[harmonic transition-state theory on RPBE//rev-vdW-DF2] RuCl(CO)3* → Ru(CO)3* + Cl* on Al/Ru-terminated RuAl(110): log10 of the forward rate coefficient in s⁻¹ at 200 °C = 13.0, log10 of the forward rate coefficient in s⁻¹ at 300 °C = 13.1, log10 of the forward rate coefficient in s⁻¹ at 400 °C = 13.1, log10 kb (s⁻¹ per site, unit coverages) at 300 °C = 12.9
[DD-r2SCAN] silicon, Bi-Bi pair (Bi_Si–Bi_Si), overall spin moment 1 μB when the defect charge is +1, 0 μB when it is 0 (remark: one charge is never the lowest (negative U); it has rearranged away from the named sites; the pair isn't bound at some charges): (+1/0) CTL above the VBM = 0.83 eV, (+1/0) CTL below the CBM = 0.32 eV